Calculated properties

According to PBEsol, a BaCaCdPAs(010) slab (space group Cmc2$_{1}$, no. 36) (8.6 Å thick layer) has a VBM depth below vacuum of 2.39 eV.
At the r²SCAN+D3(BJ)-ATM level, K substituting for Ba (KBa) in ordered Ba$_{0.5}$Sr$_{0.5}$ (space group P6$_{3}$/mmc, no. 194) (site fraction 1/18) shows a density of states within about 0.4 eV of the Fermi energy of 1.437 states/eV per atom.
According to HSE06+D3, a 2D sheet of silicon monoselenide (space group Cmc2$_{1}$, no. 36) (3-layer stack) (remark: doubtful) has a VBM depth below vacuum of 4.90 eV.
At the rev-vdW-DF2 level, CaNi4Sn2 (space group I4/mcm) shows a density of states within about 0.4 eV of the Fermi energy of 0.675 states/eV per atom.
At the PBEsol level, CaScAu4 (space group P4/mmm) shows a compression modulus of 104 GPa.
According to LDA, SnPb$_{7}$S$_{2}$Se$_{4}$Te$_{2}$ (space group I4/mmm, no. 139) (remark: doubtful: the gap is so narrow that the bands may be crossed or inverted) has a calculated electronic band gap of 0.04 eV.
At the LDA level, Se substituting for O (SeO) (site 3 of 3) in barium niobium oxide (Ba$_{5}$Nb$_{4}$O$_{15}$) (space group P$\bar{3}$m1, no. 164) (site fraction 1/15) shows a calculated largest energy gap near the Fermi level of 1.276 eV and a calculated gap between the highest occupied and lowest unoccupied levels of 1.276 eV. When undoped Ba5Nb4O15 (layered perovskite, P-3m1) is measured, the band gap is 3.85 eV.
At the LDA level, a (11$\bar{2}$0) slab of La-Ir-Ni compound LaIrNi$_{2}$ (space group R3m, no. 160) (6.3 Å thick layer) shows a density of states within about 0.2 eV of the Fermi energy of 1.013 states/eV per atom.
At the PET-OMAD-S (machine-learned potential) level, yttrium vanadium selenide (YVSe$_{4}$) (space group I4$_{1}$/a, no. 88) (remark: doubtful: the cell is unstable against strain in DFT) shows a stiffness matrix element C11 of 89.49 GPa, a stiffness matrix element C12 of 55.98 GPa, a stiffness matrix element C13 of 49.87 GPa, a stiffness matrix element C33 of 85.74 GPa and a stiffness matrix element C44 of 10.39 GPa.
At the HSE06 level, a Bi$_{2}$InS$_{4}$I(010) slab (space group C2/m, no. 12) (7.9 Å thick layer) shows a VBM depth below vacuum of 6.72 eV.
According to PBEsol, the La-Y-Au compound LaY$_{3}$Au$_{2}$ (space group P4/mmm, no. 123) has a cell length a of 3.563 Å, a lattice constant c of 12.25 Å, a D$_{calc}$ of 8.539 g/cm³, an average nearest-neighbour interatomic distance of 3.132 Å and an average nearest-neighbor distance around Au (CN = 8) of 3.066 Å.
At the r2SCAN level, a (110) slab of gold oxide (AuO) (space group P2$_{1}$/c, no. 14) (14.0 Å thick layer) shows a surface energy γ of 1.16 J/m².
At the LDA level, InGa$_{3}$Se$_{3}$S (space group Pm, no. 6) shows a conduction-band effective mass of 0.12 m₀.
According to optB88-vdW, the (001) surface of Ag2ClF2 (space group Fddd) (9.5 Å film) has a work function Φ of 6.86 eV.
According to LDA, the neutral Ti vacancy (VTi) (3-fold site) in Ti$_{4}$SnN$_{2}$O (space group P$\bar{6}$m2, no. 187) (supercell of 32 atoms) has a density of states within about 0.4 eV of the Fermi energy of 0.495 states/eV per atom.
At the PBEsol+DMFT level, Os substituting for Fe (OsFe) in Mn-Fe-Pt-Ga compound MnFePt$_{4}$Ga$_{2}$ (space group P4/mmm, no. 123) (site fraction 1/4) shows a largest local d moment surviving at long times in the paramagnet of 3.887 μ_B and a maximum equal-time d-shell moment of 3.991 μ_B.
According to r2SCAN, a (010) slab of Fe-Pt-Ni compound FePt$_{3}$Ni$_{4}$ (space group Immm, no. 71) (3.7 Å thick layer) has a density of states within about 0.2 eV of the Fermi energy of 1.006 states/eV per atom, a spin polarization ratio near the Fermi energy of -67.38 % and a largest single-site spin moment (m$_{max}$) of 3.484 μ_B.
According to GAM, Zn substituting for Ti (ZnTi) (12-fold site) in titanium telluride (Ti$_{5}$Te$_{4}$) (space group I4/m, no. 87) (site fraction 1/15) has a density of states within about 0.4 eV of the Fermi energy of 0.768 states/eV per atom.
According to PET-OMAD-S (machine-learned potential), Hf3GaN (space group Cmcm) (remark: without LO-TO splitting) has a highest optical phonon frequency at Γ of 520 1/cm.
At the PBEsol level, a (10$\bar{1}$0) slab of Ti-Cu-Al compound Ti$_{2}$Cu$_{3}$Al (space group P6$_{3}$/mmc, no. 194) (4.3 Å thick layer) shows a work function Φ of 3.94 eV.
According to optB88-vdW, copper hafnium sulfide (Cu$_{2}$HfS$_{3}$) (space group P2$_{1}$/m, no. 11) (remark: doubtful) has a conduction-band effective mass of 0.99 m₀.
At the r²SCAN+D3(BJ)-ATM level, Cd substituting for Cu (CdCu) in rubidium copper oxide (RbCuO) (space group I4/mmm, no. 139) (site fraction 1/12) shows a substitutional energy of 1.17 eV.
According to AM05, Mn substituting for Si (MnSi) in K2NiF4-type dicalcium silicate (space group I4/mmm, no. 139) (site fraction 1/5) has a calculated largest energy gap near the Fermi level of 1.781 eV and a calculated gap between the highest occupied and lowest unoccupied levels of 1.781 eV.
According to r2SCAN, ordered Zr$_{3}$Se$_{0.5}$S$_{1.5}$ (space group Amm2, no. 38) has an average nearest-neighbor distance around S (CN = 5) of 2.649 Å.